Computed values

r2SCAN+rVV10 gives Sr2AgHg in No. 38 an enthalpy of formation of -0.41 eV per atom. r2SCAN meta-GGA gives Fe4Pt5Zn in No. 12 an enthalpy of formation of -0.38 eV per atom. HSE06 hybrid DFT gives CaHfO3 (calcium hafnate) in No. 140 an enthalpy of formation of -3.40 eV per atom. In experiments on CaHfO3 (Pnma), the formation enthalpy is -433 kcal/mol, or -3.755 eV/atom (298 K). r2SCAN meta-GGA predicts that Ba2Mg3Si4 in No. 63 has an enthalpy of formation of -0.30 eV per atom. r2SCAN meta-GGA predicts that ZrInSn in No. 63 has an enthalpy of formation of -0.42 eV per atom. r2SCAN+rVV10 predicts that BiSb2Se4 in No. 63 has an enthalpy of formation of -0.22 eV per atom. r2SCAN meta-GGA gives Tl2HfO3 in P21/m an enthalpy of formation of -2.19 eV per atom. r2SCAN meta-GGA predicts that La2SbN in No. 129 has an enthalpy of formation of -1.59 eV per atom. r2SCAN meta-GGA gives Sc3InN2 in No. 194 an enthalpy of formation of -1.64 eV per atom. r2SCAN meta-GGA gives Pt31IrS32 in No. 71 an enthalpy of formation of -0.53 eV per atom. r2SCAN meta-GGA predicts that Y2O3 (yttria) in No. 167 has an enthalpy of formation of -3.82 eV per atom. In the lab, Y2O3 (Ia-3) shows a formation enthalpy of -1905.3 kJ/mol (298 K). r2SCAN meta-GGA gives Nd2ScSi2 in P4/mbm an enthalpy of formation of -0.78 eV per atom. r2SCAN meta-GGA predicts that Na2Al2O(BO3)2 in P-31c has an enthalpy of formation of -2.77 eV per atom. r2SCAN meta-GGA predicts that MgMoO4 (magnesium molybdate) in No. 2 has an enthalpy of formation of -2.49 eV per atom. In the lab, MgMoO4 (C2/m) shows a formation enthalpy of -329.9 kcal/mol (298 K). r2SCAN+rVV10 gives W(N3)6 (tungsten hexaazide) in No. 147 an enthalpy of formation of 0.55 eV per atom. r2SCAN meta-GGA predicts that monoclinic lutetia has an enthalpy of formation of -3.82 eV per atom. Experiment gives Lu2O3 (Ia-3) a formation enthalpy of -3.8932 eV/atom (298.15 K). r2SCAN meta-GGA predicts that Fe8Ir in I4/mmm has an enthalpy of formation of -0.08 eV per atom. HSE06 hybrid DFT gives BaSr2(AsO4)2 in No. 166 an enthalpy of formation of -2.36 eV per atom. r2SCAN meta-GGA predicts that Ba5InIr4O18 in No. 1 has an enthalpy of formation of -1.75 eV per atom. MS2 predicts that MoRu7 in No. 187 has an enthalpy of formation of -0.04 eV per atom. r2SCAN meta-GGA predicts that Y3Si4 in No. 71 has an enthalpy of formation of -0.80 eV per atom. r2SCANh gives Cu2GeTeS2 in Cc an enthalpy of formation of -0.30 eV per atom. r2SCAN meta-GGA predicts that ReIrGa2 in No. 225 has an enthalpy of formation of -0.01 eV per atom. r2SCAN meta-GGA predicts that Fe15Pt40In in No. 1 has an enthalpy of formation of -0.24 eV per atom. r2SCAN meta-GGA predicts that Sc4CuS2 in R-3m has an enthalpy of formation of -1.19 eV per atom. GGA-PBEsol gives CaLa4N4 in No. 87 an enthalpy of formation of -1.20 eV per atom. GGA-PBEsol predicts that Ni2BiTe in No. 187 has an enthalpy of formation of -0.15 eV per atom. r2SCAN meta-GGA gives Ho2HgO4 in No. 12 an enthalpy of formation of -2.95 eV per atom. r2SCAN meta-GGA gives Sr24Hf5SnO36 in No. 147 an enthalpy of formation of -3.14 eV per atom. r2SCAN meta-GGA predicts that CaIrZn2 in No. 62 has an enthalpy of formation of -0.42 eV per atom. r2SCAN meta-GGA gives Ca6TiO8 in Fm-3m an enthalpy of formation of -3.28 eV per atom. r2SCAN+rVV10 predicts that AgCrP2Se6 in C2 has an enthalpy of formation of -0.35 eV per atom.